DFT results

SrLaY2Co in P2/m, zirconium substitutional on lanthanum, on 1 of 6 sublattice sites | HSE06 | substitution energy 0.68 eV
VAu3 in I4/mmm, silver substitutional on gold (site 1 of 2), on 1 of 24 sublattice sites | PBEsol | substitution energy 0.23 eV
CaAuGa6 in P4/mmm, lithium substitutional on gold, on 1 of 4 sublattice sites | r²SCAN+SOC (remark: doubtful: it includes the strain energy of another functional's geometry) | substitution energy 0.74 eV
TiPt3S3Se5 in Cm, Te substituting for Se (site 5 of 5), 1 in 10 | HSE06+D3(BJ) | substitution energy 0.25 eV
kyanite (Al2SiO5), iridium substitutional on aluminum (site 1 of 4), on 1 of 8 sublattice sites | HSE06 | substitution energy 7.19 eV
ScTiCu4Al2 in P4/mmm, silicon substitutional on aluminum (14-fold site), on 1 of 8 sublattice sites | PBEsol | substitution energy 0.27 eV
SrZnO2 in R-3m, sulfur substitutional on oxygen, on 1 of 14 sublattice sites | SevenNet-l3i5 (machine-learned potential) | substitution energy 1.93 eV
Hf3Zr2C3N2 in Cm, sulfur substitutional on carbon (site 1 of 3), on 1 of 9 sublattice sites | PET-OMat-S (machine-learned potential) | substitution energy 0.16 eV
Nb3Se4 in P63/m, lithium substitutional on niobium, on 1 of 12 sublattice sites | r2SCAN (remark: doubtful: it includes the strain energy of another functional's geometry) | substitution energy -0.04 eV
ordered Hf0.6Ti0.4C in C2/m, niobium substitutional on titanium, on 1 of 6 sublattice sites | r²SCAN+SOC (remark: doubtful: it includes the strain energy of another functional's geometry) | substitution energy 0.15 eV
NbWSi3C5 in P3m1, tantalum substitutional on niobium, on 1 of 4 sublattice sites | r2SCAN (remark: doubtful: it includes the strain energy of another functional's geometry) | substitution energy -0.26 eV
Ba3MoO6 in C2/m, lead substitutional on barium (6-fold site), on 1 of 12 sublattice sites | MS0 (remark: doubtful: it includes the strain energy of another functional's geometry) | substitution energy 3.79 eV
Rb2Ag2ZrS2Se2 in C2, tantalum substitutional on zirconium, on 1 of 4 sublattice sites | PBEsol | substitution energy 2.51 eV
Li2Tl in Cmcm, lead substitutional on thallium, on 1 of 12 sublattice sites | r2SCAN | substitution energy -0.39 eV
SrLa2HfO6 in R3, phosphorus substitutional on oxygen (next to 1 Hf, 2 La and 1 Sr), on 1 of 18 sublattice sites | HSE06 | substitution energy 6.22 eV
ordered Sn0.375Ge0.375Si0.25 in Pm, indium substitutional on tin (next to 1 Ge, 1 Si and 2 Sn), on 1 of 12 sublattice sites | PET-MAD-S 1.6 (machine-learned potential) | substitution energy 0.16 eV